| Compound | Symmetry | Method | Result |
|---|---|---|---|
| EuRu<sub>2</sub>P<sub>2</sub> | I4/mmm, tetragonal | DFT (r2SCAN) | imaginary part of the interband dielectric function at 0.5 eV 32; imaginary part of the interband dielectric function at 0.75 eV 29; imaginary part of the interband dielectric function at 1 eV 17; imaginary part of the interband dielectric function at 1.25 eV 13; imaginary part of the interband dielectric function at 1.5 eV 18; imaginary part of the interband dielectric function at 2 eV 13 |
| PdPt<sub>5</sub>P | P4/mmm, tetragonal | DFT (r2SCAN) | imaginary part of the interband dielectric function at 3 eV 13; imaginary part of the interband dielectric function at 5 eV 6.4 |
| Sr<sub>2</sub>SbO<sub>2</sub>Se<sub>2</sub> | C2/m, monoclinic | DFT (r2SCAN) | imaginary part of the interband dielectric function at 0.5 eV 0.00; imaginary part of the interband dielectric function at 0.75 eV 0.00; imaginary part of the interband dielectric function at 1 eV 0.00; imaginary part of the interband dielectric function at 1.25 eV 0.00; imaginary part of the interband dielectric function at 1.5 eV 0.00; imaginary part of the interband dielectric function at 2 eV 2.2 |
| B20 iron germanide | - | DFT (r2SCAN) | imaginary part of the interband dielectric function at 3 eV 17; imaginary part of the interband dielectric function at 5 eV 15 |